YFeSi (space group P4/nmm) by OFR2 => V/N 17.2 Å^3/atom
TaRh₂ (space group Cmcm), under biaxial strain of -1.2% in the (010) plane by DFT-LDA => density of electronic states g(E) within roughly 0.2 eV on either side of the Fermi level 0.651 states/eV per atom, strain energy E_s 5.511 meV/atom, ⟨σ_∥⟩ (tension positive) -5.118 GPa
Ga₄As₃Sb (space group I4̄2m) by AM05 (remark: doubtful: the gap is so narrow that the bands may be crossed or inverted) => calculated bandgap 0.14 eV [measured: GaAs0.75Sb0.25 (alloy, F-43m): band gap = 1.08 eV (film, 300 K, photoemission)]
Cu2ZnSiS3Te (space group Cm) by HSE => electron effective mass 0.23 m0
TaVPt₆ (space group Cmmm) by HSE12s => net spin moment 0.24 μB per atom
In2Ga6Se7S (space group P3m1), +0.5% biaxial strain in the (0001) plane by HSE06+D3(BJ) => calculated bandgap 1.44 eV
Ga2B3As3Sb2 (space group Imm2) by r2SCAN+D4 => V/N 18.7 Å^3/atom
CuPt-ordered GaAlAs₂, at 2 GPa by MS2 => V/N 22.4 Å^3/atom
PtTiCu₂ (space group Cmmm) by HSE => lowest zone-centre optic mode frequency (negative when imaginary) 103.9 1/cm
CaBiS₂Br (space group C2/m), under biaxial strain of +2% in the (010) plane by RS-DDH+SOC => calculated minimum vertical band gap 2.731 eV
HfFePt₂ (space group P4/mmm) by HSE => density of electronic states g(E) within roughly 0.4 eV on either side of the Fermi level 0.366 states/eV per atom, spin polarization near the Fermi level -12.43 %, maximum spin magnetic moment on a single atom 3.180 μB
Ca₂RhCuN (space group P4/mmm) by r²SCAN => V/N 18.5 Å^3/atom